{"formula": "Ta3Mo8", "sg": "No. 12", "case": "niobium dopant on a tantalum site (Nb_Ta) (site 2 of 2), 1/9 substitution", "xc": "HSE06", "substitution energy [eV]": 0.2}
{"formula": "Sr3Ni4Sb4", "sg": "I-42m", "case": "Ca substituting for Sr, 1 in 9", "xc": "r2SCAN", "substitution energy [eV]": 0.0}
{"formula": "InTe", "sg": "Fm-3m", "case": "I substituting for Te, 1 in 16", "xc": "HSE06", "remark": "doubtful: it includes the strain energy of another functional's geometry", "substitution energy [eV]": 0.3}
{"formula": "infinite-layer SrCuO2", "case": "cadmium dopant on a strontium site (Cd_Sr), 1/8 substitution", "xc": "HSE06", "substitution energy [eV]": 4.3}
{"formula": "9R-BaRuO3", "case": "fluorine dopant on an oxygen site (F_O) (site 2 of 2), 1/18 substitution", "xc": "SevenNet-l3i5 (machine-learned potential)", "substitution energy [eV]": -1.0}
{"formula": "In6Ga2As5Sb3", "sg": "No. 6", "case": "tellurium dopant on an arsenic site (Te_As) (site 3 of 5), 1/10 substitution", "xc": "MACE-MPA-0 (machine-learned potential)", "substitution energy [eV]": 0.0}
{"formula": "Y2HfO5", "sg": "No. 15", "case": "indium dopant on a hafnium site (In_Hf), 1/4 substitution", "xc": "HSE06", "substitution energy [eV]": 9.0}
{"formula": "LaPt2Ga", "sg": "No. 62", "case": "palladium dopant on a platinum site (Pd_Pt) (5-fold site), 1/16 substitution", "xc": "r2SCAN", "substitution energy [eV]": 0.4}
{"formula": "HgZn2S2Te", "sg": "No. 156", "case": "antimony dopant on a tellurium site (Sb_Te) (next to 4 Zn), 1/8 substitution", "xc": "PBEsol", "substitution energy [eV]": 1.2}
{"formula": "6H-BaFeO3", "sg": "No. 194", "case": "iridium dopant on an iron site (Ir_Fe) (site 1 of 2), 1/6 substitution", "xc": "PBEsol", "remark": "doubtful", "substitution energy [eV]": 2.0}
{"formula": "ordered Hf0.5Ti0.5Nb3", "sg": "No. 65", "case": "vanadium dopant on a niobium site (next to 2 Hf, 10 Nb and 2 Ti), 1/24 substitution", "xc": "HSE06", "remark": "doubtful: it includes the strain energy of another functional's geometry", "substitution energy [eV]": 0.1}
{"formula": "La2Pd4GeAs3", "sg": "No. 21", "case": "phosphorus dopant on an arsenic site (P_As) (5-fold site), 1/9 substitution", "xc": "PET-OMat-S (machine-learned potential)", "substitution energy [eV]": -0.2}